1. Cu (Fm-3m), antimony as a solute on the (111) face, antimony coverage of one atom per 7.6 Å of step, on unreconstructed vicinal (332) with terraces of width 11.7 Å and close-packed B steps exposing triangular microfacets: PBEsol (remark: the same calculation in r2SCAN+rVV10 missed its lab check; sensitive to the k-mesh) energetic preference for the best step site over the best terrace site (positive for accumulation at steps) 0.42 eV, step energy change Δβ per unit length (Sb moved from terrace to step) -56 meV/Å, log10 of the step-to-terrace site occupancy ratio (most stable site of each, dilute Boltzmann estimate at 25 °C) 7.2, log10 of the step-to-terrace site occupancy ratio (most stable site of each, dilute Boltzmann estimate at 200 °C) 4.5, log10 of the step-to-terrace site occupancy ratio (most stable site of each, dilute Boltzmann estimate at 400 °C) 3.2
2. wet chemical oxidation of the Si-Si bond of Si(SiH3)(OH)2-SiH3 (Si cluster model) with aqueous Br2, +3 explicit H2O, 1 M etchant, 1-step oxidation: ωB97M-V/SMD//B3LYP-D4 (remark: this method missed its lab check) gas-phase electronic contribution to the activation free energy at 25 °C -5.7 kJ/mol, continuum solvation contribution to the Gibbs energy of activation at 25 °C 10.0 kJ/mol, ZPE part of the Gibbs barrier (25 °C) 8.0 kJ/mol, thermal enthalpy contribution to ΔG‡ at 25 °C -1.9 kJ/mol, entropy term (-TΔS) of the free energy barrier at 25 °C 60.0 kJ/mol
3. polar o-phase (Pca21) ZrO2 containing uncompensated O vacancies at a site concentration of 1.56%, (001) orientation, -2% equibiaxial strain, Zr32O63 simulation cell, homogeneous P reversal via Pbcm, O traversing the metal-ion planes: r2SCAN+rVV10 (remark: not checked against measurements) ferroelectric switching energy barrier 107.0 meV per formula unit, energy difference between the reversed and initial states at fixed dopant positions 0.1 meV per formula unit, spontaneous polarization P_s (half the switched charge along c) 63.9 μC/cm²
4. amorphous InGaZnO4 surface at a coverage of 6.9 OH per nm², surface Ga atom (bonded to 3 O, and to N of the adsorbate; 0.9 Å below the adsorbate-free surface's top heavy atom) beside the adsorbed product of the step O-H* + O-W(NtBu)2(NMe2)* → (O)2W(NtBu)2* + HNMe2 (earlier: W(NtBu)2(NMe2)2 binds at O-H and loses NMe2 as HNMe2), coverage = 0.86/nm2: HSE06 ΔSCF on r2SCAN+rVV10 geometries (remark: its lab check passed, but had no case like this; one small patch, and a learned potential made the glass; the surface is metastable, as it has a lower form; the product may have lower forms) binding energy offset of the gallium 2p3/2 photoemission peak from the substrate's own peak 0.46 eV
5. amorphous indium zinc oxide with an atomic In:Zn ratio of 1:3, O atom (bonded to 1 In and 2 Zn at 1.93 to 2.03 Å), undefected host, quenched structure no. 5: r2SCAN (remark: such values missed their lab check; a learned potential made the glass; the sign means little, as η is near 1) electric quadrupole coupling constant C_Q of the O-17 nucleus -4.88 MHz, EFG tensor asymmetry 0.93
6. RuSi (Pm-3m), interstitial Mn diffusion: r2SCAN (remark: not checked against measurements) migration barrier in all three dimensions 0.44 eV, highest saddle-point energy along the Mn diffusion path relative to bulk Mn 6.80 eV, relative energy of the true interstitial configuration, referenced to the most stable configuration with the atom on a host site 0.03 eV, direct interstitial hopping barrier (no intermediate substitutional configuration) 0.41 eV
7. amorphous In-Ga-Zn oxide (In:Ga:Zn = 1:4:1), O atom (of those within 4 Å) whose 1s level changes most at an O vacancy holding one H (charge -1; with two electrons trapped on metals): r2SCAN ΔSCF (remark: not checked against measurements; a learned potential made the glass; without the cell's charged background, about 0.2 eV higher per unit of positive charge; some sites may ionize in a larger cell; some sites include a lasting rearrangement of the glass; most sites are probably less stable than at charge +1) mean O 1s binding energy of 26 sites minus that of all O atoms in the defect-free film -0.34 eV, O 1s core-level binding energy shift relative to the O average in the defect-free film (minimum over 26 sites) -1.24 eV, highest O 1s core-level shift among 26 sites, relative to the mean O 1s binding energy of the defect-free film 0.92 eV, average O 1s binding energy of the 5 sites bonded to 2 Ga and 1 Zn minus the average for O in the defect-free film -0.38 eV, mean O 1s core-level binding-energy shift over the 4 sites bonded to 3 Ga (relative to the O mean in the defect-free film) 0.09 eV, average O 1s binding energy of the 6 sites bonded to 1 In and 2 Ga minus the average for O in the defect-free film -0.46 eV
8. GaN, Be–Mn defect pair (BeGa–MnGa), charge state +1, Cs symmetry: HSE06 at r2SCAN's lattice mean Be–N distance (defect Be to 3 N neighbours) 1.736 Å
9. the reaction CH3CH(CH3)OH* → CH3CH(CH3)O* + H* on Rh(111) precovered with 1.9 (MeCp) per nm², 1.57 nm² cell: r2SCAN+rVV10//rev-vdW-DF2 (remark: the same calculation in rev-vdW-DF2 missed its lab check on clean surfaces' barriers; any barrier to entering the layer is left out; the slab's lower magnetic state isn't used) apparent activation energy relative to the gas-phase reactant -0.22 eV
10. activated complex of the gas-phase reaction in which Si2Cl6 silylates SiH3N(CH3)2 to yield CH3N(CH3)SiH2SiCl3 and SiHCl3, singlet pathway: ωB97X-D3(BJ) imaginary frequency magnitude 213 cm-1, Si-Si bond length for the extra bond linking the two reactants 2.76 Å, Mayer BO of the additional intermolecular Si-Si bond between the reactants 0.32, net charge of the first reactant fragment from Hirshfeld population analysis 0.22 e
11. hydroxylated β-Ga2O3(010), with 5.8 terminal OH and 5.8 bridging OH per nm², C atom (in CH2Ga; bonded to 2 H and Ga, and to Ga of the surface) of the adsorbed product of the step O-GaMe2* → O-Ga(CH2)* + CH4 (earlier: GaMe3 binds at O-H and loses Me as CH4), coverage 0.73 per nm²: PBEsol ΔSCF on r2SCAN+rVV10 geometries (remark: not checked against measurements; the product may have lower forms) ΔBE(C 1s) vs. C bonded to 3 H and Ga in GaMe3(g) -1.32 eV
12. amorphous indium zinc oxide with an atomic In:Zn ratio of 1:1, O atom (bonded to 2 In and 2 Zn; 3.21 Å from the defect) at interstitial H (charge +1; as a hydroxyl; nearest metals Zn at 2.5 Å, Zn at 2.5 Å, In at 2.6 Å, Zn at 2.9 Å and Zn at 2.9 Å): HSE06 on r2SCAN geometries (remark: such values missed their lab check; a learned potential made the glass) electric quadrupole coupling constant C_Q of the O-17 nucleus 2.69 MHz
13. surface reaction HCOOH(ads) → HCOO(ads) + H(ads) on Cp-covered Mo(321) (2.4 Cp nm⁻²), slab cell with a surface area of 1.67 nm²: RPBE//rev-vdW-DF2 (remark: the layer has a lower arrangement that the search missed) forward activation barrier from the adsorbed reactant 0.38 eV, reverse reaction barrier with respect to separately adsorbed products 1.76 eV
14. the reaction C2H4* → CH2CH* + H* on Al/Cu-terminated η2-CuAl(001) (axes b < c < a): harmonic transition-state theory on rev-vdW-DF2 (remark: this method missed its lab check on barriers) log10 of the rate constant of the forward reaction in s⁻¹ at 200 °C 0.4, log10 of the rate constant of the forward reaction in s⁻¹ at 300 °C 2.6, log10 of the rate constant of the forward reaction in s⁻¹ at 400 °C 4.2, log10 k_b (s⁻¹ per site, unit coverages) at 300 °C 8.8, base-10 logarithm of the reactive sticking coefficient at 300 °C -2.4
15. Sr/Hf co-substituted wurtzite GaN with cation-site fractions of 4.17% Sr and 4.17% Hf, zero stress, single Ga44Sr2Hf2N48 SQS, homogeneous polarization switching via the nonpolar h-BN-like phase: r2SCAN+rVV10 mean anion–cation relative displacement 1.268 Å, path-averaged Z* per anion -2.98 e
16. C (Fd-3m), Cl on C's site, net spin 2 μB at charge +1 and 3 μB at charge 0: r2SCAN (remark: the spin is unsure; the carrier changes its orbital on the way; such barriers missed their lab check, and real ones can be far lower) Marcus barrier height for electron trapping at the defect with charge +1 0.90 eV, Marcus activation energy for hole capture by the defect in charge state 0 0.68 eV